SrSn2Sb2 (P-3m1) by r²SCAN → formation enthalpy -0.32 eV per atom
thortveitite (Sc2Si2O7) (C2/m) by r²SCAN (remark: doubtful: it includes the strain energy of another functional's geometry) → formation enthalpy -3.47 eV per atom
tetragonal WCuAgTi (P4mm, #99) by GGA-PBE (remark: doubtful: it includes the strain energy of another functional's geometry) → formation enthalpy 0.15 eV per atom
tetragonal NbVHfN₃ (I4mm, #107) by PET-MAD-S 1.6 (machine-learned potential) → formation enthalpy -1.43 eV per atom
NbZr2TiN4 (P4/mmm) by GGA-PBEsol → formation enthalpy -1.70 eV per atom
trigonal TiHf₂CN₂ (P3m1, #156) by PET-OMat-S (machine-learned potential) → formation enthalpy -1.54 eV per atom
hexagonal VTaC₂ (P6̄m2, #187) by GGA-PBEsol → formation enthalpy -0.16 eV per atom
cubic Laves phase Al₂La by LAK → formation enthalpy -0.55 eV per atom; vs experiment: formation enthalpy = -150.7 kJ/mol, or -0.5206 eV/atom